At the DFT (r2SCAN) level, dissolved Fe in OsAl (Pm-3m) (rich limits set by the pure elements or spontaneous vacancies, ignoring other compounds) (remark: this method missed its lab check; this route is in doubt) shows an activation energy for Os-vacancy-mediated diffusion at equilibrium under Os-rich conditions, referenced to the most stable site of 4.56 eV and an activation energy for Os-vacancy-mediated diffusion at equilibrium under Al-rich conditions, referenced to the most stable site of 3.35 eV.